Simulation summary

crystal, system, method, remark, result
abstraction reaction TaI₅ + CH₃ → TaI₄ + CH₃I in the gas phase, -, ωB97X-D3(BJ), -, change in entropy from reactants to products at 298 K and 1 bar 25.6 J/(mol K); ΔZPE_rxn 16.9 kJ/mol
non-crystalline In-Zn oxide of metal composition In:Zn = 2:1, "H atom (neighbours In at 1.84 Å (which has 5 O), In at 2.17 Å (4 O); nearest O at 2.44 and 2.71 Å) at an O vacancy holding one H (charge +1; as H on metal; the missing O was bonded to 4 In; nearest metals In at 2.1 Å, In at 2.2 Å, In at 2.6 Å, In at 3.0 Å and In at 3.5 Å)", r2SCAN, "such values missed their lab check, which had only other elements; a learned potential made the glass", quadrupolar coupling C_Q(²H) 0.048 MHz; electric field gradient asymmetry parameter 0.15
"TiO₂ (anatase, 8 f.u.) with Ti partially replaced by 1 B and 1 Ta", "lowest-energy configuration found, zero stress, space group P1, axes of the ideal anatase cell with a ≤ b", PBEsol, "the same calculation in r2SCAN+rVV10 missed its lab check; the cell is polar, so this may be a frozen ferroelectric's response", frequency of the soft mode polarized along a 116 cm-1; polar soft-mode frequency ω_SM along b 147 cm-1; c-axis soft-mode frequency 297 cm-1; a-axis soft-mode contribution normalized to the a-axis ionic dielectric constant 0.18; ratio of the soft-mode dielectric strength to the ionic permittivity along b 0.11; relative weight of the soft mode in the phonon part of the permittivity (E ∥ c) 0.13
H₂* + O* -> OH* + H* step on the W(110) slab, -, rev-vdW-DF2, -, "d(H–H) at the saddle point for the bond being cleaved 1.17 Å; r(H···O) of the newly forming bond in the transition structure 1.13 Å; magnitude of the imaginary vibrational wavenumber at the saddle point, slab kept rigid 819 cm-1; net Bader charge of the adsorbate at the transition state -1.11 e; ΔZPE‡ (forward) -0.05 eV"
reaction Ru(C2H5)Cp(CO)2(g) + 7 NH3(g) → Ru(s) + 7 HCN(g) + 2 CO(g) + 12 H2(g), -, rev-vdW-DF2, "this method missed its lab check, putting depositions too far uphill", "ΔE_elec of reaction 16.78 eV; Gibbs reaction energy at 200 °C, all gases at 1 bar each 5.60 eV; Gibbs reaction energy at 300 °C, all gases at 1 bar each 3.86 eV; Gibbs reaction energy at 400 °C, all gases at 1 bar each 2.10 eV"
pair of identically oriented InSe monolayers undergoing interlayer slip from AbbA BccB to AbbA CaaC stacking, "-1% equibiaxial strain, bottom-up stacking notation, uppercase anions", rev-vdW-DF2, not checked against measurements, fixed lattice constant (a = (1 + ε)a_monolayer at the applied strain ε) 3.994 Å; change in the electrostatic potential rise from the vacuum below to the vacuum above 27.5 mV; switchable vertical polarization in 2D (half the absolute difference in areal dipole density between the two states) 0.122 pC/m; 2D stiffness coefficient C11 of a single layer 55.2 N/m; 2D stiffness coefficient C12 of a single layer 15.9 N/m
gas-phase dissociation AlF3(thf) → AlF2(thf) + F, thf: tetrahydrofuran, PBE0-D3(BJ)//ωB97X-D3(BJ), not checked against measurements, BDE at 0 K 6.91 eV
an isolated pair of neutral He and V atoms, "lowest electronic state found, relative to the separate atoms", scalar-relativistic PBE0, not checked against measurements, interaction energy at a separation of 0.05 Å 9300.7 eV; interaction energy at a separation of 0.07 Å 5907.7 eV; interaction energy at a separation of 0.1 Å 3507.9 eV; interaction energy at a separation of 0.125 Å 2480.0 eV; interaction energy at a separation of 0.15 Å 1847.0 eV; interaction energy at a separation of 0.2 Å 1125.1 eV
self-diffusion along the Σ9 (221) symmetric [11̄0] tilt boundary of an fcc Ir bicrystal, -, r2SCAN, this method missed its lab check, total activation energy for diffusion along [11̄0] 2.78 eV; total activation energy for diffusion along [114̄] 2.91 eV; change in diffusion activation energy from bulk to boundary (direction of lowest activation energy) -1.55 eV
CoSi2, "open step along [11-2] on the (111) surface, fluorite structure, unreconstructed, terrace ending in a whole Si-Co-Si layer, one layer high, from the vicinal (153) surface with terraces 5.6 Å wide, lowest-energy edge termination in PBEsol at midway chemical potentials, whose least coordinated atom is Si with 5 neighbours, with 1 more Si atom per period than the crystal and its terraces would have, for the Co atom with 6 neighbours within 2.76 Å", PBEsol, -, outward displacement from the bulk position normal to the vicinal surface -0.03 Å; average bond length change relative to bulk -1.4 %; centre of the occupied d band (ε_d − E_F) -2.08 eV
gas-phase dissociative electron attachment e⁻ + SeH(OtBu) → Se(OtBu)⁻ + H, -, CCSD(T)//ωB97X-D3(BJ), not checked against measurements, thermochemical threshold at 0 K 1.11 eV
"aqueous conversion of [Cu(C5HF6O2)(H2O)2] (distorted tetrahedral, singlet, ligand bound by 2 carbonyl O) to [Cu(C5HF6O2)(H2O)3] (seesaw, singlet, ligand bound by 1 carbonyl O)", "balanced by liquid water; ligand, in any protonation state: hexafluoroacetylacetonate", r2SCAN-D4/SMD//B3LYP-D4 with no outer waters, not checked against measurements, ΔG° at 25 °C 21.3 kJ/mol